Computed values

Q: What does HSE give for AgGa2Si2AsP4 in C2 (temperature: 300, grain: 50)?
A: The largest principal value of the lattice thermal conductivity tensor at 300 K (HSE06, phonon BTE) is 13.70 W/mK, the isotropic average of κl at 300 K in the absence of isotopic disorder (HSE06 Boltzmann transport calculation) is 12.90 W/mK, the proportion of heat-carrying phonon scattering due to 4-phonon interactions at 300 K (Peierls-Boltzmann equation, HSE06 hybrid functional) is 5.8 %, the κ-weighted median phonon MFP (HSE06, BTE, 300 K) is 398.0 nm, the lattice thermal conductivity κa at 300 K (Boltzmann transport, HSE06 hybrid functional) is 13.24 W/mK and the lattice thermal conductivity along the b axis at 300 K from the Boltzmann transport equation with HSE06 is 12.08 W/mK.